{"compound": "decomposition of adsorbed TaBr4 to adsorbed TaBr3 and adsorbed Br on the nitrogen-terminated (10-11) face of ε-TaN", "method": "harmonic transition-state theory on optB88-vdW//rev-vdW-DF2", "remark": "the same calculation in rev-vdW-DF2 missed its lab check on barriers", "log10(k_f/s⁻¹) at 200 °C": 9.9, "log10(k_f/s⁻¹) at 300 °C": 10.4, "log10(k_f/s⁻¹) at 400 °C": 10.7, "log10 k_b (s⁻¹ per site, unit coverages) at 300 °C": 3.7}
{"compound": "the reaction Ru(C2H5)(CO)* → Ru(C2H5)* + CO* on Ru(0001)", "method": "harmonic transition-state theory on RPBE//rev-vdW-DF2", "log10(k_f/s⁻¹) at 200 °C": 10.5, "log10(k_f/s⁻¹) at 300 °C": 11.0, "log10(k_f/s⁻¹) at 400 °C": 11.3, "log10 k_b (s⁻¹ per site, unit coverages) at 300 °C": 7.5}
{"compound": "splitting of chemisorbed CH2CNH into adsorbed CH2CN and a hydrogen adatom on Si-terminated NiSi2(111)", "method": "harmonic transition-state theory on rev-vdW-DF2", "remark": "this method missed its lab check on barriers", "log10(k_f/s⁻¹) at 200 °C": -1.3, "log10(k_f/s⁻¹) at 300 °C": 1.4, "log10(k_f/s⁻¹) at 400 °C": 3.3, "log10 k_b (s⁻¹ per site, unit coverages) at 300 °C": 3.0, "log₁₀ of the surface reaction probability per collision from the gas phase at 300 °C": -0.4}
{"compound": "reaction Si2* → 2 Si* on Si-terminated tetragonal WSi2(112)", "method": "harmonic transition-state theory on rev-vdW-DF2", "remark": "this method missed its lab check on barriers; the surface itself rearranges; the saddle has no imaginary mode on a rigid slab", "log10(k_f/s⁻¹) at 200 °C": 10.4, "log10(k_f/s⁻¹) at 300 °C": 10.8, "log10(k_f/s⁻¹) at 400 °C": 11.1}
{"compound": "the reaction WOF4* → WF4* + O* on W(110)", "method": "harmonic transition-state theory on RPBE//rev-vdW-DF2", "log10(k_f/s⁻¹) at 200 °C": 10.4, "log10(k_f/s⁻¹) at 300 °C": 10.7, "log10(k_f/s⁻¹) at 400 °C": 11.0, "log10 k_b (s⁻¹ per site, unit coverages) at 300 °C": 2.6, "log₁₀ of the surface reaction probability per collision from the gas phase at 300 °C": 0.0}
{"compound": "HCHO* → HCO* + H* on Al/Rh-terminated RhAl(110)", "method": "harmonic transition-state theory on optB88-vdW//rev-vdW-DF2", "remark": "the same calculation in rev-vdW-DF2 missed its lab check on barriers", "log10(k_f/s⁻¹) at 200 °C": 9.2, "log10(k_f/s⁻¹) at 300 °C": 10.0, "log10(k_f/s⁻¹) at 400 °C": 10.5, "log10 k_b (s⁻¹ per site, unit coverages) at 300 °C": 7.0, "log₁₀ of the surface reaction probability per collision from the gas phase at 300 °C": 0.0}
{"compound": "the reaction Ti(CH3)(Cp)* → Ti(CH3)* + (Cp)* on Si-terminated TiSi(210) (axes b < c < a)", "method": "harmonic transition-state theory on rev-vdW-DF2", "remark": "this method missed its lab check on barriers; the saddle has no imaginary mode on a rigid slab; DFT didn't follow the whole path", "log10(k_f/s⁻¹) at 200 °C": -5.6, "log10(k_f/s⁻¹) at 300 °C": -2.4, "log10(k_f/s⁻¹) at 400 °C": -0.1, "log10 k_b (s⁻¹ per site, unit coverages) at 300 °C": 10.0}
{"compound": "CH3CC* → CH2CC* + H* on Ni/Si-terminated NiSi(111)", "method": "harmonic transition-state theory on rev-vdW-DF2", "remark": "this method missed its lab check on barriers", "log10(k_f/s⁻¹) at 200 °C": 6.9, "log10(k_f/s⁻¹) at 300 °C": 7.9, "log10(k_f/s⁻¹) at 400 °C": 8.7, "log10 k_b (s⁻¹ per site, unit coverages) at 300 °C": 5.2}
{"compound": "surface reaction CCHO(ads) + O(ads) → CCO(ads) + OH(ads) on Ir(211)", "method": "harmonic transition-state theory on rev-vdW-DF2", "remark": "this method missed its lab check on barriers", "200 °C forward rate constant per site at unit coverages, log10(k/s⁻¹)": -2.3, "300 °C forward rate constant per site at unit coverages, log10(k/s⁻¹)": 0.5, "400 °C forward rate constant per site at unit coverages, log10(k/s⁻¹)": 2.5, "log10 k_b (s⁻¹ per site, unit coverages) at 300 °C": 0.4}
{"compound": "CH3O_ad → CH3_ad + O_ad on RhSi(011) (MnP-type, Si-terminated, axes b < a < c)", "method": "harmonic transition-state theory on optB88-vdW//rev-vdW-DF2", "remark": "the same calculation in rev-vdW-DF2 missed its lab check on barriers", "log10(k_f/s⁻¹) at 200 °C": -10.6, "log10(k_f/s⁻¹) at 300 °C": -6.6, "log10(k_f/s⁻¹) at 400 °C": -3.8, "log10 k_b (s⁻¹ per site, unit coverages) at 300 °C": -6.2}
{"compound": "reaction Ir(acac)3* + H* → Ir(acac)2* + Hacac* on Si-terminated IrSi(011) (axes b < a < c)", "system": "Hacac: acetylacetone (enol), acac: acetylacetonate", "method": "harmonic transition-state theory on optB88-vdW//rev-vdW-DF2", "remark": "the same calculation in rev-vdW-DF2 missed its lab check on barriers; only an estimate, as no saddle converged", "200 °C forward rate constant per site at unit coverages, log10(k/s⁻¹)": -5.0, "300 °C forward rate constant per site at unit coverages, log10(k/s⁻¹)": -1.7, "400 °C forward rate constant per site at unit coverages, log10(k/s⁻¹)": 0.6, "log10 k_b (s⁻¹ per site, unit coverages) at 300 °C": -26.7}
{"compound": "the reaction CH* + O* → OH* + C* on Mo(111)", "method": "harmonic transition-state theory on RPBE//rev-vdW-DF2", "200 °C forward rate constant per site at unit coverages, log10(k/s⁻¹)": 6.3, "300 °C forward rate constant per site at unit coverages, log10(k/s⁻¹)": 7.4, "400 °C forward rate constant per site at unit coverages, log10(k/s⁻¹)": 8.3, "log10 k_b (s⁻¹ per site, unit coverages) at 300 °C": 10.9}
{"compound": "surface reaction CH2C(ads) + O(ads) → CHC(ads) + OH(ads) on Ni(111)", "method": "harmonic transition-state theory on optB88-vdW//rev-vdW-DF2", "remark": "the same calculation in rev-vdW-DF2 missed its lab check on barriers", "200 °C forward rate constant per site at unit coverages, log10(k/s⁻¹)": -0.4, "300 °C forward rate constant per site at unit coverages, log10(k/s⁻¹)": 2.1, "400 °C forward rate constant per site at unit coverages, log10(k/s⁻¹)": 3.8, "log10 k_b (s⁻¹ per site, unit coverages) at 300 °C": 3.9}
{"compound": "the reaction CH2NH2* → CH2NH* + H* on Si/Ti-terminated C54-TiSi2(131) (axes a < b < c)", "method": "harmonic transition-state theory on RPBE//rev-vdW-DF2", "log10(k_f/s⁻¹) at 200 °C": 3.9, "log10(k_f/s⁻¹) at 300 °C": 5.5, "log10(k_f/s⁻¹) at 400 °C": 6.6, "log10 k_b (s⁻¹ per site, unit coverages) at 300 °C": 5.3}
{"compound": "reaction Pt(CH3)3(Cp)* → Pt(CH3)3* + (Cp)* on Si-terminated PtSi(011) (axes b < a < c)", "method": "harmonic transition-state theory on optB88-vdW//rev-vdW-DF2", "remark": "the same calculation in rev-vdW-DF2 missed its lab check on barriers; the path may rise further; only an estimate, as no saddle converged", "log10(k_f/s⁻¹) at 200 °C": 6.5, "log10(k_f/s⁻¹) at 300 °C": 7.7, "log10(k_f/s⁻¹) at 400 °C": 8.5, "log10 k_b (s⁻¹ per site, unit coverages) at 300 °C": -8.4, "log₁₀ of the surface reaction probability per collision from the gas phase at 300 °C": -2.6}
{"compound": "surface reaction AlH2(CH3)* → AlH(CH3)* + H* on the Al-terminated γ-TiAl(110) surface", "method": "harmonic transition-state theory on optB88-vdW//rev-vdW-DF2", "remark": "the same calculation in rev-vdW-DF2 missed its lab check on barriers", "log10(k_f/s⁻¹) at 200 °C": 12.3, "log10(k_f/s⁻¹) at 300 °C": 12.3, "log10(k_f/s⁻¹) at 400 °C": 12.3, "log10 k_b (s⁻¹ per site, unit coverages) at 300 °C": 8.9, "log₁₀ of the surface reaction probability per collision from the gas phase at 300 °C": 0.0}
{"compound": "the reaction CCHCHCC* → CHCC* + CHC* on Al/Ni-terminated NiAl(110)", "method": "harmonic transition-state theory on rev-vdW-DF2", "remark": "this method missed its lab check on barriers", "log10(k_f/s⁻¹) at 200 °C": -2.6, "log10(k_f/s⁻¹) at 300 °C": 0.1, "log10(k_f/s⁻¹) at 400 °C": 2.1, "log10 k_b (s⁻¹ per site, unit coverages) at 300 °C": 6.8}
{"compound": "the reaction CH3OH* → CH3* + OH* on Al/Co-terminated CoAl(110)", "method": "harmonic transition-state theory on rev-vdW-DF2", "remark": "this method missed its lab check on barriers; the program warned about an electronic state", "log10(k_f/s⁻¹) at 200 °C": 1.4, "log10(k_f/s⁻¹) at 300 °C": 3.5, "log10(k_f/s⁻¹) at 400 °C": 4.9, "log10 k_b (s⁻¹ per site, unit coverages) at 300 °C": -7.3, "log₁₀ of the surface reaction probability per collision from the gas phase at 300 °C": -7.3}
{"compound": "surface reaction RhCl(CO)2(ads) + B(ads) → Rh(CO)2(ads) + BCl(ads) on Rh(111)", "method": "harmonic transition-state theory on optB88-vdW//rev-vdW-DF2", "remark": "the same calculation in rev-vdW-DF2 missed its lab check on barriers", "200 °C forward rate constant per site at unit coverages, log10(k/s⁻¹)": 8.8, "300 °C forward rate constant per site at unit coverages, log10(k/s⁻¹)": 9.5, "400 °C forward rate constant per site at unit coverages, log10(k/s⁻¹)": 10.0, "log10 k_b (s⁻¹ per site, unit coverages) at 300 °C": 5.4}
{"compound": "CH3N* dissociation to CH3* and N* on HfN(100) with mixed Hf/N termination", "method": "harmonic transition-state theory on optB88-vdW//rev-vdW-DF2", "remark": "the same calculation in rev-vdW-DF2 missed its lab check on barriers; the program warned about an electronic state", "log10(k_f/s⁻¹) at 200 °C": -8.8, "log10(k_f/s⁻¹) at 300 °C": -5.2, "log10(k_f/s⁻¹) at 400 °C": -2.6, "log10 k_b (s⁻¹ per site, unit coverages) at 300 °C": -2.5}
{"compound": "the reaction Mo((CH3)3CN)2(N(CH3)2)2* → Mo((CH3)3CN)(N(CH3)2)2* + (CH3)3CN* on Si-terminated tetragonal MoSi2(112)", "method": "harmonic transition-state theory on rev-vdW-DF2", "remark": "this method missed its lab check on barriers; only an estimate, as no saddle converged", "log10(k_f/s⁻¹) at 200 °C": -5.8, "log10(k_f/s⁻¹) at 300 °C": -2.6, "log10(k_f/s⁻¹) at 400 °C": -0.4, "log10 k_b (s⁻¹ per site, unit coverages) at 300 °C": -18.3, "log₁₀ of the surface reaction probability per collision from the gas phase at 300 °C": -0.1}
{"compound": "AlF2I* → AlF2* + I* on Al/Ir-terminated IrAl(110)", "method": "harmonic transition-state theory on optB88-vdW//rev-vdW-DF2", "remark": "the same calculation in rev-vdW-DF2 missed its lab check on barriers; a pose with a barely broken bond is lower; DFT didn't follow the whole path", "log10(k_f/s⁻¹) at 200 °C": 11.9, "log10(k_f/s⁻¹) at 300 °C": 12.0, "log10(k_f/s⁻¹) at 400 °C": 12.1}
{"compound": "splitting of surface-bound SiCl3OC(CH3)(CHC(CH3)(O)) into surface-bound acac and SiCl3 fragments on the RuSi(110) slab (structure type CsCl) terminated by Ru and Si", "system": "acac: acetylacetonate", "method": "harmonic transition-state theory on r2SCAN+rVV10//rev-vdW-DF2", "remark": "the same calculation in rev-vdW-DF2 missed its lab check on barriers; a lower, chelated state may have been missed; DFT didn't follow the whole path", "log10(k_f/s⁻¹) at 200 °C": 5.3, "log10(k_f/s⁻¹) at 300 °C": 6.6, "log10(k_f/s⁻¹) at 400 °C": 7.5}
{"compound": "Si3H8* + Cl* → SiH3SiH2SiH2* + HCl* on δ-Ni2Si(100) (Ni termination, b < a < c)", "method": "harmonic transition-state theory on rev-vdW-DF2", "remark": "this method missed its lab check on barriers; an adsorbate has partly split; only an estimate, as no saddle converged", "200 °C forward rate constant per site at unit coverages, log10(k/s⁻¹)": -0.1, "300 °C forward rate constant per site at unit coverages, log10(k/s⁻¹)": 2.2, "400 °C forward rate constant per site at unit coverages, log10(k/s⁻¹)": 3.9, "log10 k_b (s⁻¹ per site, unit coverages) at 300 °C": 4.9}
{"compound": "CH3I* → CH3* + I* on the Al-terminated θ-CuAl2(001) surface", "method": "harmonic transition-state theory on r2SCAN+rVV10//rev-vdW-DF2", "remark": "the same calculation in rev-vdW-DF2 missed its lab check on barriers", "log10(k_f/s⁻¹) at 200 °C": 5.4, "log10(k_f/s⁻¹) at 300 °C": 6.6, "log10(k_f/s⁻¹) at 400 °C": 7.4, "log10 k_b (s⁻¹ per site, unit coverages) at 300 °C": -9.6, "log₁₀ of the surface reaction probability per collision from the gas phase at 300 °C": -3.8}
{"compound": "CHNH2(ads) → NH2(ads) + CH(ads) on TaSi2(10-12) with Si termination", "method": "harmonic transition-state theory on rev-vdW-DF2", "remark": "this method missed its lab check on barriers; the surface itself rearranges", "log10(k_f/s⁻¹) at 200 °C": 3.7, "log10(k_f/s⁻¹) at 300 °C": 5.4, "log10(k_f/s⁻¹) at 400 °C": 6.6}
{"compound": "NH3(a) + O(a) → NH2(a) + OH(a) on Al3Ti(110) (Al-terminated)", "method": "harmonic transition-state theory on optB88-vdW//rev-vdW-DF2", "remark": "the same calculation in rev-vdW-DF2 missed its lab check on barriers; the barrier may be too low, as DFT didn't follow the whole path", "200 °C forward rate constant per site at unit coverages, log10(k/s⁻¹)": 1.5, "300 °C forward rate constant per site at unit coverages, log10(k/s⁻¹)": 3.2, "400 °C forward rate constant per site at unit coverages, log10(k/s⁻¹)": 4.4, "log10 k_b (s⁻¹ per site, unit coverages) at 300 °C": 7.4}
{"compound": "MoO(OH)Cl2(ads) → MoOCl2(ads) + OH(ads) on Mo5Si3(110) with Si termination", "method": "harmonic transition-state theory on rev-vdW-DF2", "remark": "this method missed its lab check on barriers; a bond is so stretched that an adsorbate may be little more than its pieces; the barrier may be far too high, as the path may not begin at the reactant's lowest pose; no saddle, as the path falls straight to the products", "log10(k_f/s⁻¹) at 200 °C": 7.2, "log10(k_f/s⁻¹) at 300 °C": 8.0, "log10(k_f/s⁻¹) at 400 °C": 8.6}
{"compound": "SiBr2CH3(ads) → CH3(ads) + SiBr2(ads) on Mo3Si(110) with Si termination", "method": "harmonic transition-state theory on optB88-vdW//rev-vdW-DF2", "remark": "the same calculation in rev-vdW-DF2 missed its lab check on barriers", "log10(k_f/s⁻¹) at 200 °C": -1.3, "log10(k_f/s⁻¹) at 300 °C": 1.1, "log10(k_f/s⁻¹) at 400 °C": 2.8, "log10 k_b (s⁻¹ per site, unit coverages) at 300 °C": 4.1}
{"compound": "reaction TiN* → Ti* + N* on N/Ti-terminated TiN(100)", "method": "harmonic transition-state theory on rev-vdW-DF2", "remark": "this method missed its lab check on barriers", "log10(k_f/s⁻¹) at 200 °C": -20.2, "log10(k_f/s⁻¹) at 300 °C": -14.5, "log10(k_f/s⁻¹) at 400 °C": -10.5, "log10 k_b (s⁻¹ per site, unit coverages) at 300 °C": 11.4}
{"compound": "the reaction Sc(CH3C(CH2)CH3)Br2* → ScBr2* + CH3C(CH2)CH3* on Al/Sc-terminated Al3Sc(111)", "method": "harmonic transition-state theory on optB88-vdW//rev-vdW-DF2", "remark": "the same calculation in rev-vdW-DF2 missed its lab check on barriers", "log10(k_f/s⁻¹) at 200 °C": 3.9, "log10(k_f/s⁻¹) at 300 °C": 5.3, "log10(k_f/s⁻¹) at 400 °C": 6.2, "log10 k_b (s⁻¹ per site, unit coverages) at 300 °C": 8.6}
{"compound": "reaction RuF4* → RuF3* + F* on Al-terminated RuAl(100) precovered with 5.6 CH3 per nm²", "system": "surface cell area 1.07 nm²", "method": "harmonic transition-state theory on r2SCAN+rVV10//rev-vdW-DF2", "remark": "the same calculation in rev-vdW-DF2 missed its lab check on clean surfaces' barriers; the layer rearranges into a higher form than its reference, and a lower one may exist", "log10(k_f/s⁻¹) at 200 °C": 5.4, "log10(k_f/s⁻¹) at 300 °C": 6.8, "log10(k_f/s⁻¹) at 400 °C": 7.8, "log10 k_b (s⁻¹ per site, unit coverages) at 300 °C": -3.7}